Computed values

Hf$_{2}$CN (Pmmn, orthorhombic); DFT (PBEsol); DOS within ~0.2 eV of E$_{F}$ 0.181 states/eV per atom
vanadium diselenide (P-3m1, trigonal), free-standing 2D crystal, 2-layer-thick film; PBE+D3(BJ) (remark: not the ground state); cleavage energy E$_{cl}$ 0.61 J/m^2
Cd2ZnS2Se (I-4m2), (100) surface, 4.1 Å film; PBEsol+D3; valence band maximum below the vacuum level 5.71 eV
MoNbO4 (P-421m); DFT-LDA; E$_{form}$ -2.66 eV/atom
CsKTe$_{3}$ (Cmc2$_{1}$, orthorhombic); PW91; hole eff. mass (directional harmonic avg.) 0.946 m_e
titanium dioxide (Pnma, orthorhombic), (010) slab, 5.6 Å thick film; revPBE; valence band maximum below the vacuum level 7.59 eV [experiment: TiO2 (anatase, I41/amd): ionisation energy = 7.3 eV (valence band maximum relative to vacuum)]
Ge3Bi3SbAs2Se12, sheet; r2SCAN meta-GGA (remark: doubtful); E$_{vac}$ − E$_{CBM}$ 4.67 eV
Cs$_{4}$Mg$_{2}$SbAsI$_{2}$ (P1, triclinic); DFT-LDA; crystal density 4.114 g/cc; mean NN distance 3.085 angstrom; As–neighbour distance averaged over the 2 closest atoms 2.507 angstrom; Sb–neighbour distance averaged over the 2 closest atoms 2.725 angstrom
BiSbAs$_{2}$O$_{10}$ (P-1, triclinic); PBE0@PBE; calculated widest band gap in the vicinity of the Fermi level 3.114 eV; calculated E$_{LUMO}$ − E$_{HOMO}$ 3.114 eV
CoCu (P6$_{3}$/mmc, hexagonal); MEAM (force field) (remark: without LO-TO splitting); maximum zone-center phonon frequency (no LO-TO splitting) 229 cm^-1
Tl$_{2}$Ga$_{2}$STe$_{3}$ (Cmcm, orthorhombic); DFT (PBE); electron effective mass m* 0.54 m_e
zinc silicon nitride (R3m, rhombohedral), oxygen-on-nitrogen substitution (next to 1 Si), substitution level 1/14; DFT (PBE); calculated widest band gap in the vicinity of the Fermi level 0.772 eV; calculated E$_{LUMO}$ − E$_{HOMO}$ 0.000 eV
tantalum phosphide (I4$_{1}$md, tetragonal), (110) slab, 4.7 Å thick film; r2SCAN meta-GGA (remark: doubtful: it includes the strain energy of another functional's geometry); surface energy σ 2.11 J/m^2
3R-tantalum disulfide, free-standing 2D crystal, 2-layer-thick film; PBE+D3(BJ); DOS within ~0.2 eV of E$_{F}$ 0.738 states/eV per atom
Al$_{2}$NP (P3m1, trigonal), (11-20) slab, 6.9 Å thick film; r2SCAN meta-GGA; valence band maximum below the vacuum level 5.50 eV
antifluorite diiridium phosphide, (111) slab, 16.1 Å thick film; DFT (PBE); mean NN distance 2.404 angstrom; extent of the slab's atomic coordinates along the surface normal 14.32 angstrom; shortest nearest-neighbor distance 2.389 angstrom
zinc-blende Si$_{0.5}$Ge$_{0.5}$, bismuth-on-silicon substitution, substitution level 1/16; DFT (PBEsol); substitution energy E$_{sub}$ 1.28 eV
Ag3AsS3 (R3c), Sb substituting for As, 1 in 4; DFT (PBEsol); substitution energy E$_{sub}$ -0.27 eV
NbGe2 (P6222), (0001) surface, 11.4 Å film; r2SCAN meta-GGA; DOS within ~0.2 eV of E$_{F}$ 0.724 states/eV per atom
Bi$_{3}$SbTe$_{6}$ (Cm, monoclinic), free-standing 2D crystal, 2-layer-thick film; DFT-LDA; E$_{vac}$ − E$_{CBM}$ 4.65 eV
KCoMnAs2 (I-4m2), neutral Co vacancy, 25-atom cell, from the pure elements; DFT (PBEsol) (remark: doubtful); defect formation energy 1.45 eV
Si$_{2}$CN$_{4}$ (Aea2, orthorhombic), neutral nitrogen antisite on the carbon site, 28-atom host supercell; DFT (PBE); net magnetic moment of the simulation cell (spin only) 1 Bohr magnetons; largest local magnetic moment (spin contribution) 0.155 Bohr magnetons
tin triphosphide (R-3m, rhombohedral), (10-11) slab, 16.3 Å thick film; PBE+D3; DOS within ~0.2 eV of E$_{F}$ 0.187 states/eV per atom
ordered WS$_{1.75}$Te$_{0.25}$ (P3m1, trigonal), bismuth-on-tungsten substitution (site 2 of 4), doped with 8.33% bismuth; PBE+D3(BJ) (remark: doubtful); net magnetic moment of the simulation cell (spin only) 0.182 Bohr magnetons; largest local magnetic moment (spin contribution) 0.043 Bohr magnetons
Cs$_{2}$SnBr$_{2}$I$_{4}$ (Imm2, orthorhombic), (110) slab, 13.2 Å thick film; DFT (PBEsol); mean NN distance 2.993 angstrom; extent of the slab's atomic coordinates along the surface normal 10.03 angstrom; shortest nearest-neighbor distance 2.627 angstrom
rock-salt lead telluride, arsenic-on-tellurium substitution, substitution level 1/16; DFT (PBE); substitution energy E$_{sub}$ 1.47 eV
GeSi2N4 (Cc), neutral N vacancy (site 3 of 4), 28-atom cell, from the pure elements; DFT (PBEsol) (remark: doubtful); defect formation energy 5.09 eV
ferroelectric LiNbO3 (R3c), neutral Li vacancy, 40-atom cell; r2SCAN meta-GGA; net magnetic moment of the simulation cell (spin only) 1 Bohr magnetons; largest local magnetic moment (spin contribution) 0.117 Bohr magnetons
GaAl$_{2}$P$_{3}$ (P3m1, trigonal), (11-20) slab, 7.7 Å thick film; DFT (PBEsol); calculated band gap 1.26 eV
NbMoS$_{4}$ (P-3m1, trigonal), arsenic-on-sulfur substitution (site 4 of 4), doped with 12.5% arsenic; PBE+D3(BJ) (remark: doubtful); DOS within ~0.4 eV of E$_{F}$ 0.563 states/eV per atom
arsenic tritelluride, selenium-on-arsenic substitution (6-fold site) in a sheet, substitution level 1/12; PET-OMat-S+D3(BJ) (machine-learned potential); substitution energy E$_{sub}$ 0.71 eV
Ti4Ni4Si3Ge (P-43m); DFT (PBEsol); hole eff. mass (directional harmonic avg.) 1.089 m_e; Voigt–Reuss–Hill shear modulus 97.88 GPa; aggregate Young's modulus Y (VRH) 245.7 GPa; ω$_{max}$(Γ) of the simulation cell 385.1 cm^-1; alloy formation enthalpy from the F-43m parent compounds TiNiSi and TiNiGe -0.103 meV per atom; ν$_{VRH}$ 0.255